First-principles data

formula; space group; functional; d ln μ/d ln V of the magnetic moment μ; bulk modulus −V(∂P/∂V) [GPa]
hexagonal YFe3Co2; P6/mmm; r2SCAN; 0.53; 137
Fe2NiB; I-4; r2SCAN; 0.82; 215
tetragonal Y4CoRh3; P4/mmm; r2SCAN; 1.95; 103
orthorhombic ZrTaFe; Imma; r2SCAN; 2.19; 146
tetragonal Ni8Au; I4/mmm; r2SCAN; 0.63; 207
YScHg; P21/m; r2SCAN; 2.57; 69.2
tetragonal CaTi2Sb2O; P4/mmm; r2SCAN; 1.68; 65.3
tetragonal Sc3MnRu2; P4/mmm; r2SCAN; 0.65; 108